DFT results

TiAl [P4/mmm, #123], (111) coherent twin boundary
functional: LDA on r2SCAN geometries
remark: not checked against measurements
fault energy per unit area: 70.3 mJ/m²